Formula & Symmetry & System & Method & Remark & Result \\
\hline
amorphous indium gallium zinc oxide with an atomic ratio of In:Ga:Zn = 1:1:2 & - & Zn atom (bonded to 4 O; 2.86 Å from the defect) at an O vacancy (charge +2; the missing O was bonded to 4 Zn; nearest metals Zn at 1.9 Å, Zn at 2.2 Å, Zn at 2.4 Å, Zn at 2.7 Å and Zn at 2.9 Å) & LAK on r²SCAN geometries & such values missed their lab check; a learned potential made the glass & ⁶⁷Zn quadrupole coupling C_Q (eQV_zz/h) 21.4 MHz \\
gas-phase protolytic ligand exchange between Al(CH₃)₂Cl and (CH₃)₂NNH₂ forming Al(CH₃N(CH₃)NH)(CH₃)Cl and CH₄ & - & - & ωB97X-D3(BJ) & - & Al-N bond length in the first product (bond formed by the reaction) 1.82 angstrom; MBO(Al–N) for the new bond in the first product 1.43; net atomic charge of Al in the first product by Hirshfeld partitioning 0.49 e; length of the newly formed H–C bond in the second product 1.10 angstrom; BO_Mayer(H–C) of the new bond in product 2 1.00 \\
H$_{3}$PO$_{4}$-promoted aqueous-phase hydrolysis of the Si-O linkage in the SiH(GeH$_{3}$)$_{2}$-OH cluster representing SiGe & - & extra explicit waters: 3, etchant: 1 M, mechanism: associative & LC-ωPBE-D3(BJ)/SMD//B3LYP-D4 & this method missed its lab check & G$_{rel}$ of the reactant complex (RC) at 25 °C, with the infinitely separated reactants set to zero 16.7 kJ/mol; ΔG‡(TS1) relative to separated reactants (Si–O formation + 2 H transfers, 25 °C) 61.8 kJ/mol; ΔG$_{IM}$ relative to the sum of the isolated reactants (adduct intermediate, T = 25 °C) 62.8 kJ/mol; ΔG of the product complex vs. separated reactants (25 °C) 20.2 kJ/mol \\
hydroxylated α-Al$_{2}$O$_{3}$(0001), with 5.1 terminal OH and 5.1 bridging OH per nm² & - & reaction O-H* + InMe3 → O-InMe2* + CH4 (first ligand exchange), A$_{cell}$ = 1.37 nm² & RPBE//r²SCAN+rVV10 & r2SCAN+rVV10 missed its lab check on barriers; includes a rearrangement after desorption & overall kinetic barrier (largest E$_{later}$ − E$_{earlier}$ over all pairs of states, counting desorption) 0.86 eV \\
clean β2(2×4) reconstruction of GaAs(001) & - & neutral Te atom on As's site, in-plane supercell area 2.55 nm² & r²SCAN+rVV10 & the reference has a trapped carrier, so it depends on that one's depth & average distance from the tellurium atom in the uppermost atomic layer to the host atoms bonded to it 2.71 angstrom; mean length of the Te atom's bonds to the host (in the third atomic layer (a fourfold site)) 2.76 Å; mean length of the Te atom's bonds to the host (in the third atomic layer (a threefold site next to one anion)) 2.71 Å; mean Te–host nearest-neighbor distance in the fifth atomic layer 2.73 angstrom; mean length of the Te atom's bonds to the host (in the seventh atomic layer) 2.70 Å \\
the reaction CH2CHCHCO* → CH2CCHCO* + H* on Al/Ru-terminated RuAl(110) & - & - & optB88-vdW//rev-vdW-DF2 & not checked against measurements & reaction energy E$_{rxn}$, non-interacting separate adsorbates 0.07 eV \\
amorphous oxide of Ga and Zn in the atomic ratio 1:1 & - & Ga atom (bonded to 4 O; 3.85 Å from the defect) (the lower in shift of 2 such) at an O vacancy (charge +2; the missing O was bonded to 1 Ga and 3 Zn; nearest metals Ga at 2.1 Å, Zn at 2.7 Å, Zn at 2.8 Å, Zn at 2.9 Å and Ga at 3.2 Å) & r²SCAN & not checked against measurements; a learned potential made the glass; includes a lasting rearrangement of the glass; without the cell's charged background, about 0.2 eV higher per unit of positive charge; with the core hole its sign may differ & Ga 1s XPS binding energy shift (initial-state approximation) referenced to the mean of all Ga sites in the defect-free film -0.16 eV; Ga 1s binding energy shift without final-state effects, relative to the same atom in the absence of the defect -0.18 eV \\
RuSi & Pm$\bar{3}$m, no. 221 & dissolved Mn, element-rich limits at μ$_{i}$ = μ$_{i}$(pure element) or where a vacancy formation energy reaches zero, other compounds neglected & optB86b-vdW on r²SCAN geometries & the same calculation in r2SCAN missed its lab check; this route is in doubt & activation energy for Ru-vacancy-mediated diffusion at equilibrium under Ru-rich conditions, referenced to the most stable site 5.45 eV; equilibrium E$_{a}$ for Ru-vacancy-assisted diffusion from the ground-state site, Si-rich 4.85 eV \\
gas-phase formation of MoH$_{4}$Cl and HCl from MoH$_{3}$Cl$_{2}$ and H$_{2}$ by protonolysis & - & - & ωB97X-D3(BJ) & - & Mo-H bond length in the first product (bond formed by the reaction) 1.64 angstrom; MBO(Mo–H) for the new bond in the first product 0.92; net atomic charge of Mo in the first product by Hirshfeld partitioning 0.52 e; length of the newly formed H–Cl bond in the second product 1.28 angstrom; BO_Mayer(H–Cl) of the new bond in product 2 0.99 \\
Re & P6$_{3}$/mmc, no. 194 & free-standing 0.74 nm diameter [0001] nanowire, 13-atom repeat unit & PBEsol on rescaled r²SCAN geometries & - & largest local magnetic moment on any atom 0.20 μ_B; minimum local magnetic moment (negative if antiparallel to the largest) -0.04 μ_B; net magnetic moment per 13-atom cell (sum of atomic moments) 1.34 μ_B \\
Si & - & germanium–platinum complex ($\mathrm{Ge_{Si}}$–$\mathrm{Pt_{Si}}$), M$_{tot}$ = 0 μ_B at q = +2, M$_{tot}$ = 1 μ_B at q = +1 & r²SCAN & the pair isn't bound at some charges; one charge would lose its carrier to a band; such energies were too low in their lab check & vertical emission energy for radiative electron capture at charge state +2 0.77 eV \\
Ge4Se3S & P-1 & O on S's site, an ordered alloy, with the pure elements as reservoirs & HSE & not checked against measurements & defect formation energy E^f for a mid-gap Fermi level -1.02 eV; most stable charge state with the Fermi level at midgap 0.00 e; formation energy at the VBM for charge state 0 -1.02 eV \\
Au_3 on clean rutile TiO$_{2}$(110) & - & unreacted on the surface & rev-vdW-DF2 & the same calculation in r2SCAN+rVV10 missed its lab check; depends on the slab's thickness & heaped or upright minus flat-lying energy difference -0.28 eV \\
SiC & F$\bar{4}$3m, no. 216 & interstitial H at the C core of the 90° Shockley partial, Burgers vector 1/6⟨112⟩, line along ⟨110⟩, glide plane (111), core structure: glide set, with the double-period reconstruction, one defect per 12.3 Å of line & HSE06 on r²SCAN geometries & the same calculation in r2SCAN missed its lab check in Si & E$_{b}$ to the dislocation (E$_{b}$ > 0 attractive), E$_{F}$ − E$_{VBM}$ = 0.55 eV 1.22 eV; E$_{b}$ to the dislocation (E$_{b}$ > 0 attractive), E$_{F}$ − E$_{VBM}$ = 2.23 eV 1.54 eV \\
GaAs & - & tin–vacancy complex ($\mathrm{Sn_{Ga}}$–$\mathrm{V_{As}}$), M$_{tot}$ = 0 μ_B at q = 0, M$_{tot}$ = 1 μ_B at q = -1 & HSE & the same atoms are lower as another defect & acceptor ionization energy (1−/0) 1.08 eV; charge-state transition level (1−/0) under the CBM 0.27 eV \\
polar orthorhombic (Pca21) ZrO2 with Si on 3.12% of the cation sites and Ce on 3.12% of the cation sites & - & stress-free, one quasi-random Zr30SiCeO64 cell, uniform polarization reversal with oxygen crossing the cation planes, through Pbcm & GGA-PBEsol & not checked against measurements & transition-state energy for polarization switching, relative to the initial polar state 143.8 meV per formula unit; energy of the switched state relative to the initial state, with the dopant sites unchanged 1.5 meV per formula unit; spontaneous polarization P$_{s}$ (half the switched charge along c) 73.0 μC cm⁻² \\
(100) surface of β-ZrF$_{4}$ with one ZrF$_{4}$ unit added & - & reaction Zr* + 4 F* + 2 CH3CN(g) → ZrF4(CH3CN)2(g) at the added Zr atom (originally bonded to 6 F), 1.54 nm² slab cell & rev-vdW-DF2//r²SCAN+rVV10 & not checked against measurements & energy of the overall reaction per atom removed 0.22 eV \\
amorphous oxide of Ga and Zn in the atomic ratio 2:1 & - & O atom (bonded to 1 Ga and 2 Zn; 2.99 Å from the defect) at an O vacancy holding one H (charge +1; as H on metal; the missing O was bonded to 2 Ga and 1 Zn; nearest metals Ga at 1.7 Å, Zn at 1.8 Å, Ga at 3.0 Å, Zn at 3.3 Å and Ga at 3.5 Å) & LAK on r²SCAN geometries & such values missed their lab check; a learned potential made the glass & ¹⁷O quadrupole coupling C_Q (eQV_zz/h) 4.86 MHz \\
low-density amorphous InGaZnO$_{4}$ (5.24 g/cm³) with an O vacancy & - & sample #3, 168 atoms & r²SCAN + transition-state theory & a learned potential made the glass; not checked against measurements; corrected for the glass's own relaxation & log10 of the defect diffusion coefficient in cm²/s for charge state +2 at 100 °C -19.5; log10 of the defect diffusion coefficient in cm²/s for charge state +2 at 200 °C -15.4; log10 of the defect diffusion coefficient in cm²/s for charge state +2 at 300 °C -12.8; log10 of the defect diffusion coefficient in cm²/s for charge state +2 at 400 °C -10.9 \\
α-cristobalite SiO$_{2}$(101) surface with 4.9 single silanol groups per nm² & - & N atom (in a molecule with no bond to the surface; bonded to 2 H and C; accepting an H bond from O, donating an H bond to O) of intact adsorbed tBuNH2, θ = 0.61 nm⁻² & PBEsol ΔSCF on r²SCAN+rVV10 geometries & not checked against measurements & core-level N 1s binding-energy shift (relative to N bonded to 2 H and C in gaseous tBuNH2) 0.45 eV \\
baddeleyite-type HfO$_{2}$ & - & palladium-for-hafnium substitution ($\mathrm{Pd_{Hf}}$), charge +2, spin 1, about C1 symmetry, nucleus: O with 3 Hf at 2.06 to 2.12 Å, 4.68 Å from the atom with the most spin & HSE & - & principal component of A(¹⁷O) with the smallest absolute value 1.11 MHz; ¹⁷O HFC principal value A$_{ii}$ (second largest in magnitude) 1.38 MHz; oxygen-17 hyperfine interaction tensor eigenvalue farthest from zero -22.1 MHz; core-polarization contribution to the ¹⁷O isotropic hyperfine coupling constant 6.59 MHz \\
monoclinic ZrO2 & P21/c & N on O's site next to Sc on Zr's site, charge -1, spin 1/2, on the O site with 4 Zr at a mean 2.21 Å, about C1 symmetry, nucleus: N with 3 Zr at 2.15 to 2.21 Å and 1 Sc at 2.56 Å, part of the defect and with the most spin & HSE & this charge is never the stable one & isotropic ¹⁴N hfcc 15.5 MHz; axial part b of the ¹⁴N hyperfine interaction (A∥ = a$_{iso}$ + 2b) 35.6 MHz; e²Qq/h (¹⁴N) 6.15 MHz; electric field gradient asymmetry parameter 0.04; integrated spin magnetization in the atom's Voronoi volume 0.809 electrons; l = 0 projected spin population in the atom's PAW sphere 0.016 electrons \\
interstitial O near the a-ZrO$_{2}$/a-Al$_{2}$O$_{3}$ interface & - & 2.7 Å deep in the a-ZrO$_{2}$ layer measured from interface 1, with bonds to 1 Al and 1 O when charged +2, and to 3 Al when charged -2 & HISS & one site in one model; includes a wider rearrangement of the stack; the defect moves or rebonds away from this site; its depth differs with its charge; the same calculation in HSE06 missed its lab check & (+1/0) charge transition level above the VBM of amorphous ZrO$_{2}$ 1.47 eV \\
atomic H adsorbed on Ru(10-15) precovered with 1.2 cymene per nm² & - & 1.69 nm² cell, cymene: p-cymene & r²SCAN+rVV10//rev-vdW-DF2 & the same calculation in rev-vdW-DF2 missed its lab check on clean surfaces; the clean surface's cell may differ in width & shift in adsorption energy vs. the clean surface (positive if weaker) -0.33 eV \\
tetragonal (P42/nmc) Hf0.25Zr0.75O2 with Y on 6.25% of the cation sites and compensating vacancies on 1.56% of the O sites & - & stress-free, one quasi-random Zr23Hf7Y2O63 cell & GGA-PBEsol & not checked against measurements & ⟨ε$_{∞}$⟩ 5.42 \\
InN(0001)-2x2 (N adatoms, otherwise H-covered) & - & reaction CH3* + H* → CH4(g) (recombinative desorption) at an adatom and the nearest rest atom (N-CH3 and In-H), in-plane supercell area 1.30 nm² & rev-vdW-DF2//r²SCAN+rVV10 & r2SCAN+rVV10 missed its lab check on barriers; a lower path may exist & forward reaction barrier, E$_{a}$,fwd 3.70 eV; reverse reaction barrier relative to the adsorbed product state 2.55 eV \\
NiSi & Pnma & H-O pair (interstitial H and O off-centre on a vacant Ni site), MnP type structure, 96-site supercell, 2.32 Å apart, sharing no host neighbours, H beside 1 Ni and 1 Si, O beside 3 Si & r²SCAN & not checked against measurements; may include binding to the vacancy beside O & binding energy of the complex (positive if association is favoured) 0.422 eV \\
a (111) superlattice of perovskite BaTiO3 and BaSnO3 & - & 3 and 1 cation planes in turn, stress-free, space group C2, pseudocubic axes a ≤ b ≤ c & GGA-PBEsol & not checked against measurements; functionals disagree on whether it's polar; the cell is polar, so this may be a frozen ferroelectric's response & ionic polarisation using formal charges 9.8 μC cm⁻² \\
the aqueous cleavage of the Ge-O bond of Ge(GeH3)(OH)2-OGeH3 (a cluster model of germanium's native oxide) by HCl & - & 3 further explicit waters, etchant at 1 mol/L, its parts already together, associative path & ωB97M-V/C-PCM//B3LYP-D4 & this method missed its lab check; the change with temperature is unreliable & lg(k/s⁻¹) per bond from Eyring theory at 80 °C and c(preassociated etchant) = 1 mol/L 9.3 \\
gaseous Mo(acac)3 & - & name: tris(acetylacetonato)molybdenum & ωB97M-V//ωB97X-D3(BJ) & - & spin multiplicity of the ground state 4 \\
Sr:Hf$_{0.5}$Zr$_{0.5}$O$_{2}$ in the antipolar Pbca phase, 6.25 cation% Sr, with compensating V_O on 3.12% of O sites & - & in-plane lattice fixed to the polar phase's (111) plane at -2% biaxial strain, most stable orientation of this phase, one Hf$_{15}$Zr$_{15}$Sr$_{2}$O$_{62}$ special quasirandom structure & DFT-LDA & not checked against measurements & total energy difference with respect to the Pca2_1 ferroelectric film -27.7 meV per formula unit \\
amorphous oxide of In and Ga in the atomic ratio 1:1 & - & O atom (bonded to 2 In and 1 Ga; 2.94 Å from the defect) at an O vacancy (charge 0; the missing O was bonded to 2 In and 1 Ga; nearest metals Ga at 1.6 Å, In at 2.0 Å, In at 2.3 Å, In at 3.6 Å and In at 3.7 Å) & r²SCAN & not checked against measurements; a learned potential made the glass; with the core hole its sign may differ & O 1s XPS binding energy shift (initial-state approximation) referenced to the mean of all O sites in the defect-free film 0.04 eV; O 1s binding energy shift without final-state effects, relative to the same atom in the absence of the defect 0.22 eV \\